DFT results

1. tetragonal calcium tungstate: LDA (remark: the highest polar mode's) zone-center transverse-optic mode frequency ωTO 792 1/cm
2. lead fluoride (PbF₂) (Fm3̄m, no. 225): r2SCAN+D3 zone-center transverse-optic mode frequency ωTO 111 1/cm [measured: zone-centre TO phonon = 102 cm⁻¹ (fluorite, infrared-active F1u mode)]
3. 1T-platinum disulfide (P3̄m1, no. 164): r2SCAN+D3 (remark: the highest polar mode's) zone-center transverse-optic mode frequency ωTO 329 1/cm
4. zinc blende gallium nitride: r2SCAN zone-center transverse-optic mode frequency ωTO 546 1/cm [measured: zone-centre TO phonon = 553 cm⁻¹ (β)]
5. rubidium cobalt fluoride (RbCoF₃) (Pm3̄m, no. 221): r2SCAN (remark: the highest polar mode's) zone-center transverse-optic mode frequency ωTO 384 1/cm
6. layered lithium cobalt oxide (R3̄m, no. 166): PBEsol (remark: the highest polar mode's) zone-center transverse-optic mode frequency ωTO 539 1/cm
7. rock-salt CaSe (Fm-3m): MS2 zone-center transverse-optic mode frequency ωTO 181 1/cm [measured: zone-centre TO phonon = 168 cm⁻¹]
8. cubic boron phosphide: PBE0 zone-center transverse-optic mode frequency ωTO 846 1/cm [measured: zone-centre TO phonon = 799 cm⁻¹ (zincblende, 298 K, Raman scattering)]
9. potassium lead chloride (KPb₂Cl₅) (P2₁/c, no. 14): revPBE+D3 (remark: it relaxed far from the starting structure; the highest polar mode's) zone-center transverse-optic mode frequency ωTO 214 1/cm
10. YAG (YAG) (Ia3̄d, no. 230): HSEsol (remark: the highest polar mode's) zone-center transverse-optic mode frequency ωTO 805 1/cm
11. rock-salt SnTe (Fm-3m): vdW-DF2 (remark: negative for an imaginary frequency, so the structure is unstable in this method) zone-center transverse-optic mode frequency ωTO -65.9 1/cm [measured: zone-centre TO phonon = 3.2 meV, or 25.8 cm⁻¹ (rock salt, 4 K)]
12. rock-salt AgBr (Fm-3m): HSE06+D3 zone-center transverse-optic mode frequency ωTO 90.3 1/cm [measured: zone-centre TO phonon = 80.2 cm⁻¹]
13. fluorite-type strontium chloride: revPBE+D3 zone-center transverse-optic mode frequency ωTO 136 1/cm [measured: zone-centre TO phonon = 141 cm⁻¹ (fluorite, F1u mode, infrared)]
14. ZnCo2O4 (Fd-3m): LDA (remark: the highest polar mode's) zone-center transverse-optic mode frequency ωTO 659 1/cm
15. CsCl-type thallium bromide (Pm3̄m, no. 221): PBE0 zone-center transverse-optic mode frequency ωTO 23.0 1/cm [measured: zone-centre TO phonon = 43 cm⁻¹ (table mostly at 300 K)]
16. MgO (Fm-3m): r2SCAN+D3 zone-center transverse-optic mode frequency ωTO 413 1/cm [measured: zone-centre TO phonon = 403 cm⁻¹ (infrared absorption maximum)]
17. aluminum nitride (AlN) (F4̄3m, no. 216): revPBE+D3 zone-center transverse-optic mode frequency ωTO 665 1/cm [measured: zone-centre TO phonon = 655 cm⁻¹ (zincblende)]
18. potassium chromate (K₂CrO₄) (Pnma, no. 62): r2SCAN (remark: the highest polar mode's) zone-center transverse-optic mode frequency ωTO 978 1/cm
19. chalcopyrite ZnSnP2 (I-42d): r2SCAN0 (remark: the highest polar mode's) zone-center transverse-optic mode frequency ωTO 372 1/cm
20. LaVO4 (P21/c): RPBE (remark: the highest polar mode's) zone-center transverse-optic mode frequency ωTO 833 1/cm
21. TlCl (Pm-3m): AM05 zone-center transverse-optic mode frequency ωTO 27.6 1/cm [measured: zone-centre TO phonon = 63.7 cm⁻¹ (single crystal, 298 K)]
22. hübnerite (manganese tungstate): r2SCAN+D3 (remark: D3 may have made this false; the highest polar mode's) zone-center transverse-optic mode frequency ωTO 833 1/cm
23. YVO4 (I41/amd): r2SCAN (remark: the highest polar mode's) zone-center transverse-optic mode frequency ωTO 824 1/cm
24. scheelite YLF: PBE0 (remark: the highest polar mode's) zone-center transverse-optic mode frequency ωTO 426 1/cm
25. wurtzite cadmium selenide (P6₃mc, no. 186): BLYP (remark: the highest polar mode's) zone-center transverse-optic mode frequency ωTO 145 1/cm [measured: zone-centre TO phonon = 166 cm⁻¹ (wurtzite, A1 (E parallel to c))]
26. rock salt strontium oxide: LAK zone-center transverse-optic mode frequency ωTO 228 1/cm [measured: zone-centre TO phonon = 227 cm⁻¹]
27. xenotime thulium phosphate: r2SCAN0 (remark: the highest polar mode's) zone-center transverse-optic mode frequency ωTO 1108 1/cm
28. silver molybdate (Ag₂MoO₄) (Fd3̄m, no. 227): PBE0 (remark: the highest polar mode's) zone-center transverse-optic mode frequency ωTO 802 1/cm
29. tetragonal bismuth oxybromide: r2SCAN (remark: the highest polar mode's) zone-center transverse-optic mode frequency ωTO 476 1/cm
30. zirconium trisulfide (ZrS₃) (P2₁/m, no. 11): r2SCAN+D3 (remark: the highest polar mode's) zone-center transverse-optic mode frequency ωTO 537 1/cm
31. manganosite (manganese(II) oxide): MS2 zone-center transverse-optic mode frequency ωTO 222 1/cm [measured: zone-centre TO phonon = 262 cm⁻¹ (rocksalt, 298 K, IR reflectance)]
32. SiP2O7 (Pa-3): r2SCAN0 (remark: the highest polar mode's) zone-center transverse-optic mode frequency ωTO 1261 1/cm